Calculated properties

r²SCAN run on GaIrRuV (space group F-43m) finished: μ_V = 1.03 μB, μ_Ru = -0.10 μB
r2SCAN+rVV10 run on Cr2InTl3Se6 (space group C2/m) finished: μ_In = 0.04 μB, μ_Cr = 2.98 μB
r2SCAN+rVV10 run on CsPdPaSe3 (space group P21/m) finished: μ_Pa = 0.11 μB
r²SCAN run on Pu2NiO8 (space group C2/m) finished: μ_Ni = 1.53 μB, μ_Pu = 1.12 μB